Calculated properties

Formula & Symmetry & Case & Theory & Surface energy [J/m²] \\
\hline
Sn3Fe2Mn & No. 65 & (221) face & r2SCAN & 1.07 \\